{"compound": "Ti2AgIn3", "space_group": "P4/mmm", "method": "r²SCAN", "mean Bader basin volume V_Bader of Ti [Å³]": 14.0, "mean Bader basin volume V_Bader of Ag [Å³]": 19.4, "mean Bader basin volume V_Bader of In [Å³]": 22.7}
{"compound": "BaAg₂In", "space_group": "R-3m, No. 166", "method": "r²SCAN", "mean Bader basin volume V_Bader of Ba [Å³]": 31.2, "mean Bader basin volume V_Bader of Ag [Å³]": 27.0, "mean Bader basin volume V_Bader of In [Å³]": 30.4}